{"formula": "amorphous Al₂O₃ surface with an OH density of 7.2 nm⁻²", "case": "reaction EtOH → OEt* + H* (by O-H scission; EtOH = ethanol), 1.11 nm² cell", "xc": "optB88-vdW//r²SCAN+rVV10", "remark": "r2SCAN+rVV10 missed its lab check on barriers; one patch of a glass that a learned potential made; the slab has a lower form", "activation energy Ea referenced to the adsorbed state [eV]": 0.55, "ETS − E(separated reactants) [eV]": -0.62}
{"formula": "Si(111), with one H on each top Si atom", "case": "etch step (*Si)GeH3 → *SiH + GeH2(g) (GeH2 leaving), 1.15 nm² cell", "xc": "RPBE//r²SCAN+rVV10", "remark": "r2SCAN+rVV10 missed its lab check on barriers; a lower path may exist; the products lie above the transition state; the saddle covers only part of the step", "energy barrier [eV]": 1.41, "overall energy barrier, desorption included (largest energy rise from any state to any later state) [eV]": 1.63}
{"formula": "OH-terminated amorphous SiO₂ (4.1 OH nm⁻²)", "case": "reaction O-H* + InMe3 → O-InMe2* + CH4 (first ligand exchange), 1.45 nm² cell", "xc": "HSE06-D3(BJ)//r²SCAN+rVV10 with a CCSD(T) cluster correction", "remark": "r2SCAN+rVV10 missed its lab check on barriers; one patch of a glass that a learned potential made", "forward barrier from the adsorbed state [eV]": 0.34, "relative energy of the TS (separated reactants = 0) [eV]": -0.49, "reverse energy barrier from the product state before desorption [eV]": 1.55}
{"formula": "otherwise clean Si0.75Ge0.25(001)-2×1, strained to the lattice of Si (−1.0%)", "case": "reaction Cl* + H* → HCl(g) (recombinative desorption) at neighbouring atoms of two dimers in one row (Ge-Cl and Ge-H), 2.36 nm² cell", "xc": "r²SCAN+rVV10", "remark": "this method missed its lab check on barriers; one random arrangement of the alloy; the saddle may be that of another motion", "activation energy Ea [eV]": 1.41, "energy barrier of the reverse surface reaction, from adsorbed products [eV]": 0.10, "overall activation energy, largest rise from any state to a later one, with desorption included [eV]": 1.74}